formula & symmetry & system & method & remark & result \\
\hline
TiN & Fm-3m & in compression along [111], other stresses relaxed & r2SCAN meta-GGA & - & lowest elastic wave modulus when strained 18% in compression 62.0 GPa \\
AlH$_{2}$Cl adsorbate on Cu(111) & - & - & optB88-vdW//rev-vdW-DF2 & the same calculation in rev-vdW-DF2 missed its lab check & E$_{ads}$ (negative if bound) -1.53 eV; ΔE$_{f}$ (vs. Al(s), HCl(g), H$_{2}$(g)) -1.93 eV \\
Ru(0001) (bare) vs. AlN(0001) (top Al sites: 3/4 NH$_{2}$, 1/4 NH$_{3}$) & - & initial uptake of bis(ethylcyclopentadienyl)ruthenium after the inhibitor acetylacetone (enol) (100 Pa; a layer with a one-molecule gap in each cell wherever it stays), partial pressure of the precursor: 10 Pa & transition-state theory on r²SCAN+rVV10 (no better than guessing on published processes) & this method missed its lab check on sticking probabilities; first steps on ideal surfaces, not a film's selectivity; this approach missed its lab check on selectivity; uptake on AlN may be too low; uptake on Ru(0001) may be too high & log10[uptake rate on Ru(0001) / uptake rate on AlN] at 150 °C 36.6; log10[uptake rate on Ru(0001) / uptake rate on AlN] at 250 °C 30.4; log10[uptake rate on Ru(0001) / uptake rate on AlN] at 350 °C 25.9 \\
SiO$_{2}$/Si(001) (model 2) & - & Si dangling bond (backed by three Si, a model of the Pb1 centre) near the interface, 1.1 angstroms inside the silicon from interface 2 & TASK & one site in one model; shallow levels aren't counted & thermodynamically stable charge state with the Fermi level at the Si valence band maximum 0.00 e; stable charge state at the Si CBM -1 e \\
F⁺ elimination from SF$_{2}$Cl⁺ in vacuum to yield SFCl & - & - & ωB97M-V//ωB97X-D3(BJ) & not checked against measurements & dissociation energy at 0 K 11.48 eV \\
rock-salt LuTe & Fm-3m & r2SCAN structure & LAK & without dispersion, so weakly bound layers or chains may lie too far apart; the lattice has imaginary phonons at 295 K in one or more functionals & Fermi velocity averaged over the Fermi surface 8.91 ×10⁵ m/s \\
bare W(110) & - & reaction HfCp(NMe2)3 → C11H22HfN3* + H* (by C-H scission; HfCp(NMe2)3 = (cyclopentadienyl)tris(dimethylamido)hafnium) at a full inhibitor layer of hexanethiol (bound by HexSH → C6H13S* + ½ H2; 6.1 per nm²), less one molecule per cell,, 1.48 nm² cell, gas at 10 Pa & transition-state theory on rev-vdW-DF2//r²SCAN+rVV10 & not checked against measurements; from a constrained structure, not a true saddle; the final products' energy is unknown; the inhibitors move aside, over an unknown barrier; the reference layer relaxed to a lower form; with estimated vibrations & log10(r$_{net}$ / s⁻¹) per site at 150 °C, competing reactions neglected -70.3; log10(r$_{net}$ / s⁻¹) per site at 250 °C, competing reactions neglected -58.3; log10(r$_{net}$ / s⁻¹) per site at 350 °C, competing reactions neglected -50.0 \\
aqueous cleavage of the Si-O bond of Si(OH)3-OSiH3 (a cluster model of SiO2) by water (helped by acetic acid) & - & 3 extra explicit H2O, [etchant] = 1 M, associative pathway & ωB97M-V/SMD//B3LYP-D4 & this method missed its lab check & in vacuo electronic energy contribution to the free energy of activation at 25 °C 12.1 kJ/mol; solvation part of ΔG$_{act}$ (continuum model, T = 25 °C) -2.4 kJ/mol; ZPE correction to the activation free energy at 25 °C 5.7 kJ/mol; thermal correction to ΔH‡ at 25 °C (ZPE not included) -7.2 kJ/mol; −TΔS‡ at 25 °C 70.1 kJ/mol \\
rutile (100) TiO$_{2}$/GeO$_{2}$ SL & - & P2/m phase, 5/1 stacking of cation planes, no applied stress, in the undistorted rutile frame & DFT-LDA & the same calculation in PBEsol on the r2SCAN+rVV10 structure missed its lab check & optical dielectric constant along the a axis 6.66; electronic dielectric constant ε$_{∞}$ along b 6.74; optical-frequency dielectric constant for E ∥ c 8.18 \\
Σ3 (44$\bar{5}$)/($\bar{2}$$\bar{2}$7)[1$\bar{1}$0] ATGB in fcc Rh & - & - & r2SCAN meta-GGA & - & largest cavity radius, center to nearest nucleus 2.07 Å \\
amorphous InGaZnO4 of low density (4.75 g/cm³) & - & O atom (bonded to 2 Ga; to 2 Ga and 1 Zn without the defect; 2.41 Å from the defect) at an O vacancy holding one H (charge -1; as H on metal; the missing O was bonded to 1 In, 2 Ga and 1 Zn; nearest metals Ga at 1.9 Å, Ga at 2.2 Å, In at 2.3 Å, Ga at 2.9 Å and Zn at 3.0 Å) & r2SCAN meta-GGA & not checked against measurements; a learned potential made the glass; metals trap two of the electrons, and in HSE06 such forms are almost never as stable as charge +1; without the cell's charged background, about 0.2 eV higher per unit of positive charge; with the core hole its sign may differ & initial-state chemical shift of the O 1s binding energy from its mean in the defect-free film -1.09 eV; initial-state O 1s core-level binding energy shift relative to the same atom in the defect-free structure -0.41 eV \\
Pca2_1 Hf$_{0.5}$Zr$_{0.5}$O$_{2}$:Ge with 6.25% Ge on the cation sublattice and 1.56% uncompensated O vacancies on the O sublattice & - & fully relaxed, one Hf$_{15}$Zr$_{15}$Ge$_{2}$O$_{63}$ special quasirandom structure (SQS), single-domain, x_1 along the long axis and x_3 along P, with P referenced to fluorite & r²SCAN+rVV10 & - & e33^clamped-ion 0.61 C m⁻²; internal-strain contribution to the piezoelectric constant e33 -2.27 C m⁻²; clamped-ion elastic stiffness constant c33 431 GPa \\